{"compound": "4H-CSi", "system": "Ir_i, 4H polytype, charge +2, spin 1/2, about Cs symmetry, nucleus: C with 4 Si at 1.86 to 2.04 Å and 1 Ir at 2.22 Å, 2.22 Å from the atom with the most spin", "method": "HSE06 hybrid DFT", "remark": "this charge is never the stable one; sensitive to the k-mesh", "carbon-13 contact hyperfine coupling [MHz]": 33.8, "anisotropic ¹³C HFC A_aniso (A∥ = A_iso + 2A_aniso) [MHz]": 5.78, "spin density integrated over the atom's Voronoi cell [electrons]": 0.062, "spin-up minus spin-down s occupation in the atom's PAW sphere [electrons]": 0.005, "net p-electron spin within the atom's projector augmented-wave sphere [electrons]": 0.025}
{"compound": "C", "space_group": "Fd-3m", "system": "(Be_C–Be_C) defect complex, charge 0, spin 1, about C3v symmetry, nucleus: C with 4 C at 1.54 to 1.55 Å, 2.46 Å from the atom with the most spin, mean of 3 alike", "method": "r²SCAN on HSE06 geometries", "remark": "in a test radical the isotropic part was over 25% off the all-electron value", "carbon-13 contact hyperfine coupling [MHz]": 6.35, "anisotropic ¹³C HFC A_aniso (A∥ = A_iso + 2A_aniso) [MHz]": 1.73}